hydrogenated amorphous silicon carbonitride (SiCN:H) with 39% H (modelled as Si36N22C28H54), reaction Si-N + NH3 → Si-NH2 + H-N of one molecule with one Si-N bond, at one 1.79 Å bond picked for a low product, with the attacked Si bonded to 4 N, and the leaving N to 3 Si at angles of 112° and 127° to the bond / r2SCAN+rVV10 (remark: the glass is a bond-switching model) / zero-point energy correction to the pre-reaction complex energy (relative to the free gas and the empty glass) 0.04 eV / zero-point energy correction to the transition-state energy relative to the free gas and the empty glass 0.02 eV / ZPE correction to the reaction energy (from the gas-phase molecule and pristine glass) 0.09 eV
organosilicate glass (SiCOH) with two methyl groups to three Si (modelled as Si27C18O45H54), reaction Si-CH3 + NH3 → Si-NH2 + CH4 of one molecule with one Si-CH3 bond, at one 1.84 Å bond picked as typical, with the attacked Si bonded to 3 O and 1 C, and the leaving C to 3 H and 1 Si at angles of 109°, 111° and 113° to the bond / r2SCAN+rVV10 (remark: the glass is a bond-switching model) / zero-point energy correction to the pre-reaction complex energy (relative to the free gas and the empty glass) 0.07 eV / zero-point energy correction to the transition-state energy relative to the free gas and the empty glass -0.06 eV / ZPE correction to the reaction energy (relative to the free gas and the empty glass, by-product removed to the gas phase) -0.01 eV
SiO$_{2}$ with an amorphous structure, reaction Si-O + HF → Si-F + H-O of one molecule with one Si-O bond, breaking one 1.62 Å bond, chosen for its low saddle-point energy, between an attacked Si with 4 O ligands and a leaving O linking 2 Si at an angle of 128° / r2SCAN+rVV10 (remark: a learned potential made the glass) / zero-point energy correction to the pre-reaction complex energy (relative to the free gas and the empty glass) 0.07 eV / ZPE correction to the reaction energy (from the gas-phase molecule and pristine glass) 0.11 eV
Si$_{28}$B$_{24}$N$_{54}$C$_{8}$H$_{10}$ model of amorphous SiBCN with 8 at.% hydrogen, reaction Si-N + H2 → Si-H + H-N of one molecule with one Si-N bond, one representative bond of length 1.75 Å between the attacked Si (bound to 4 N) and the departing N (bound to 1 B and 2 Si, at 109° and 129° to the bond) / r2SCAN+rVV10 (remark: the glass is a bond-switching model; this glass's gap and easiest reactions may be those of defects) / zero-point energy correction to the pre-reaction complex energy (relative to the free gas and the empty glass) 0.15 eV
borophosphosilicate glass with a 3:2:14 molar ratio of boron to phosphorus to silicon (model composition Si$_{28}$B$_{6}$P$_{4}$O$_{75}$), reaction Si-O + H2O → Si-OH + H-O of one molecule with one Si-O bond, breaking one 1.62 Å bond, chosen for its low saddle-point energy, between an attacked Si with 4 O ligands and a leaving O linking 2 Si at an angle of 133° / r2SCAN+rVV10 (remark: the glass is a bond-switching model) / zero-point energy correction to the pre-reaction complex energy (relative to the free gas and the empty glass) 0.12 eV / zero-point energy correction to the transition-state energy relative to the free gas and the empty glass -0.01 eV / ZPE correction to the reaction energy (from the gas-phase molecule and pristine glass) 0.10 eV